Calculated properties

- BN (F-43m), Cr on B's site, charge +1, spin 1, about Td symmetry, nucleus: B with 4 N at 1.55 to 1.57 Å, 4.44 Å from the atom with the most spin, mean of 12 alike: DD-PBE0 on HSE06 geometries a$_{iso}$(¹¹B) 0.16 MHz, axial part b of the boron-11 hyperfine tensor (where A∥ = a + 2b) 0.28 MHz, e²qQ/h for ¹¹B -0.17 MHz, net spin within the atom's Voronoi cell 0.000 electrons